* bcc Fe, biaxially strained by +3% in the (110) plane, cell otherwise fixed: OFR2 density of states within about 0.2 eV of the Fermi level 0.986 states/eV per atom, mean Fermi velocity 3.765 10⁵ m/s, spin polarisation near the Fermi level 34.18 %, largest spin moment on one atom 2.279 μB, energy relative to the unstrained cell 23.93 meV/atom, mean in-plane stress, positive in tension 12.07 GPa [measured: unstrained Fe (bcc, Im-3m): ordered moment 2.22 μB (for Fe, polarised neutron diffraction)]
* ruthenium gallium chloride RuGaCl6 in R-3: r2SCAN+D3(BJ) energy of formation -0.98 eV per atom
* Mn-Fe-Co compound Mn3Fe2Co2 in Fmmm: DFT-r2SCAN longest distance from Fe to its first shell of neighbours 2.982 Å
* silver calcium aluminum telluride AgCa2AlTe4 in I-42m: DFT-HSE06 theoretical smallest direct gap 2.651 eV
* Pt-Co compound PtCo8 in I4/mmm: PET-OMat-S (machine-learned potential) (remark: without LO-TO splitting) top optical phonon 265 cm⁻¹
* indium gallium aluminum arsenide In2Ga2Al3As7 in R3m, in the In2Ga2Al3P7 lattice: DFT-r2SCAN theoretical smallest direct gap 1.048 eV
* BaPb4Te5 in Immm: SOGGA (remark: doubtful) hole mass (harmonic mean over directions) 0.174 m_e
* Sr2HgAsSb in Cmc2_1, (001) biaxial strain, ε = +1%: BEEF-vdW energy relative to the unstrained cell 1.346 meV/atom, mean in-plane stress, positive in tension 0.674 GPa